rev-vdW-DF2//r2SCAN+rVV10 predicts that EtSH adsorbed on bare monoclinic HfO2(001) (coverage 0.95 per nm², intact) (remark: not checked against measurements; the surface is metastable, as it has a lower form; at best metastable, as a reacted form is lower in r2SCAN+rVV10) has an electronic adsorption energy ΔE_ads, exothermic negative of -1.11 eV. rev-vdW-DF2 gives the reaction Al(CH3CH(CH2)CH3)3Br* → Al(CH3CH(CH2)CH3)2Br* + CH3CH(CH2)CH3* on Al/Sc-terminated Al3Sc(111) (remark: this method puts whole depositions too far uphill) an energy of reaction with all species adsorbed separately of -0.62 eV.